Simulation summary

rhombohedral elemental antimony (space group R-3m, no. 166), -1% biaxial strain parallel to (0001)
functional: PBEsol
out-of-plane strain normal to (0001): 1.094 %